Computed values

a Ga dangling bond (backed by two As and one O) with Mg in place of the Ga near the interface of Al2O3 on cation-terminated In0.5Ga0.5As(001), 0.4 Å into the In0.5Ga0.5As from interface 1, the upper cation-terminated (001) face of In0.5Ga0.5As against Al2O3
functional: HISS
remark: one site in one model; shallow levels aren't counted
stable charge across the gap of In0.5Ga0.5As: 0.00 e